Simulation summary

Compound  Space group  Functional  Density ρ [g/cm³]  Formation energy ΔEcp relative to the most competing phases [meV/atom]  Energy of cohesion [eV/atom]  D(EF) [per eV per atom]
hexagonal CuSr₂Zn  P6₃/mmc, No. 194  r²SCAN+rVV10  3.92  -9  2.55  0.65